First-principles data

With LDA, we obtain for GaSrN (P4/nmm) a lowest zone-center optical phonon frequency (negative if imaginary) of 71.07 cm^-1.
Calculations on MgZrAg (P4/nmm) with PET-OMat-S (machine-learned potential) yield a lowest zone-center optical phonon frequency (negative if imaginary) of 71.89 cm^-1.
Calculations on RbKS (P42/mmc) with PBEsol yield a lowest zone-center optical phonon frequency (negative if imaginary) of 60.29 cm^-1.
With HSE06, we obtain for PbSn3Cs4Sb4 (P3m1) (-2.4% biaxial strain in the (10-10) plane) a lowest zone-center optical phonon frequency (negative if imaginary) of 32.45 cm^-1.
With PET-OMat-S (machine-learned potential), we obtain for Al2Co3Mo3 (R32) a lowest zone-center optical phonon frequency (negative if imaginary) of 57.72 cm^-1.
Calculations on PbGe7 (P-4m2) with HSE12 yield a lowest zone-center optical phonon frequency (negative if imaginary) of 43.69 cm^-1.
With MACE-MPA-0 (machine-learned potential), we obtain for MoTa4 (R-3m) a lowest zone-center optical phonon frequency (negative if imaginary) of 117.5 cm^-1.
With PBEsol, we obtain for CuIrRuNb (Pmmm) a lowest zone-center optical phonon frequency (negative if imaginary) of 130.8 cm^-1, an electron-phonon coupling constant λ of 0.391 and an electronic mean free path ℓ at 300 K of 5.042 nm.
With r2SCAN, we obtain for SnCeO4 (P4/mmm) (-3% biaxial strain in the (001) plane) a lowest zone-center optical phonon frequency (negative if imaginary) of -277.9 cm^-1.
Calculations on Ca4OS3 (Pmn21) (+3.6% shear strain between [100] and [010]) with PBE0 yield a lowest zone-center optical phonon frequency (negative if imaginary) of 48.04 cm^-1.
Calculations on antiperovskite InCo3N (on the lattice of Co3PdN) with r2SCAN yield a lowest zone-center optical phonon frequency (negative if imaginary) of 170.3 cm^-1.
With r2SCAN, we obtain for HfSr2S4 (Pbam) a lowest zone-center optical phonon frequency (negative if imaginary) of 19.54 cm^-1, an ε∞ (isotropic average) of 5.389 and a static refractive index n(0) averaged over directions of 2.321.
With PET-OMat-S (machine-learned potential), we obtain for AlZnPSe (R3m) a lowest zone-center optical phonon frequency (negative if imaginary) of 78.21 cm^-1, an average lattice thermal conductivity at 300 K of 19.78 W/m-K, a lattice thermal conductivity κ⊥ (normal to c) at 300 K of 21.30 W/m-K, a lattice thermal conductivity κL along c at 300 K of 16.76 W/m-K and an average lattice thermal conductivity of the isotopically pure crystal at 300 K of 20.81 W/m-K.
With PBEsol, we obtain for ZrRuPdSi2 (I-4m2) a lowest zone-center optical phonon frequency (negative if imaginary) of 121.3 cm^-1, a phonon resistivity ρph perpendicular to c at T = 300 K of 26.57 μΩ cm, a phonon-limited resistivity along the c axis at 300 K of 14.25 μΩ cm, an electron-phonon coupling constant λ of 0.402 and an electronic mean free path ℓ at 300 K of 6.714 nm.
Calculations on B11 AgTi (+2.4% uniaxial strain along [110], other dimensions held) with HISS yield a lowest zone-center optical phonon frequency (negative if imaginary) of 84.99 cm^-1.
Calculations on GaAlB2N4 (R3m) with PBEsol yield a lowest zone-center optical phonon frequency (negative if imaginary) of 119.7 cm^-1, an ε∞ (isotropic average) of 5.122, a static refractive index n(0) averaged over directions of 2.263 and a signed birefringence (nε − nω) of 0.000.